According to r²SCAN ΔSCF on r²SCAN+rVV10 geometries, a surface O atom (bonded to Hf, and to Ga of the adsorbate; 0.1 Å above the adsorbate-free surface's top heavy atom) beside the adsorbed product of the step O-H* + O-Ga(OH)2* → (O)2Ga(OH)* + H2O (earlier: GaMe3 binds at O-H and loses Me as CH4, then H2O replaces the grafted group's Me with OH, releasing CH4 (twice)) on OH-terminated m-HfO<sub>2</sub>(-111) (terminal OH: 2.3 nm⁻², bridging OH: 2.3 nm⁻²) (adsorbate coverage of 0.76 per nm²) (remark: its lab check passed, but had no case like this; the product may have lower forms) has a core-level O 1s binding energy (from the vacuum level of the adsorbate-free surface, calibrated to one measured line) of 534.94 eV, a core-level O 1s binding-energy shift (relative to the substrate's own line) of -0.26 eV, an initial-state part of the O 1s shift (relative to the substrate's own line) of -0.45 eV and a final-state (screening) part of the O 1s shift (relative to the substrate's own line) of 0.19 eV.